Computed values

| crystal | symmetry | method | volume [Å³ per atom] |
|---|---|---|---|
| tetragonal LaInTe | P4/nmm | DFT-PBEsol | 29.6 |
| cubic Rh2Te | Fm-3m | DFT-r2SCAN | 18.1 |
| hexagonal Ba2Sr3P3H | P63cm | DFT-r2SCAN | 28.6 |
| orthorhombic Lu2HfO5 | Cmcm | PBE0 | 14.9 |